DFT results

Calculations on Au on Al's site in wurtzite AlN (P63mc) (charge 0, spin 1, about C1 symmetry, nucleus: Al with 4 N at 1.88 to 1.90 Å, 3.12 Å from the atom with the most spin) with DD-PBE0 on HSE06 geometries yield a quadrupole coupling eQVzz/h of ²⁷Al of 3.20 MHz and a net spin on the atom (in its Voronoi cell) of 0.001 electrons.